additional molybdenum atom in the amorphous Ge2As3Se5 matrix, net charge 0, mean of per-cell minimum-energy sites by DFT-r2SCAN (remark: this method missed its lab check; a learned potential made the glass; the guest binds to a flaw of the glass in some cells) -> shortest Mo–X distance (X = any atom) 2.51 Å
additional molybdenum atom in the amorphous Y2Si2O7 matrix, net charge 0, mean of per-cell minimum-energy sites by DFT-r2SCAN (remark: this method missed its lab check; a learned potential made the glass) -> shortest Mo–X distance (X = any atom) 1.98 Å